DFT results

| formula | system | functional | remark | ground-state QTAIM charge of O [e] | final-state partial charge on O from Bader analysis, including the charge of the core hole [e] |
|---|---|---|---|---|---|
| fluorinated monoclinic HfO2(001), with 7.6 bridging F per nm² | surface O atom (bonded to H and 2 Hf; 0.1 Å below the adsorbate-free surface's top heavy atom) beside reacted hexafluoroacetylacetone (enol) (split into C5HF6O2 (on Hf) and H (on O)), coverage 0.95 per nm² | r2SCAN on r2SCAN+rVV10 geometries | one of several forms of this termination; the surface is metastable, as it has a lower form; other products may be lower | -1.28 | -0.79 |